{"formula": "second transition state for hydrolysis of the In–Sb bond in the InSb cluster model In(OH)2(H2O)-SbH2 in water", "case": "3 further explicit waters, in pure water, hydrolysis; at this point: H transfer", "xc": "B3LYP-D4/C-PCM", "In-Sb bond distance (bond to the leaving group) [angstrom]": 4.604, "magnitude of the imaginary vibrational frequency [1/cm]": 1230}
{"formula": "TS-1 of the aqueous oxidation of the In–Sb bond of InCl2(H2O)–SbH2 (cluster representing InSb) by H2O2", "case": "3 further explicit waters, etchant at 1 mol/L, multistep oxidation; at this point: In-O forms and 2 H transfers", "xc": "B3LYP-D4/C-PCM", "In-Sb bond distance (bond to the leaving group) [angstrom]": 2.797, "magnitude of the imaginary vibrational frequency [1/cm]": 368, "r(In–O, forming) [angstrom]": 2.313, "angle between the forming bond and the leaving-group bond [degrees]": 91}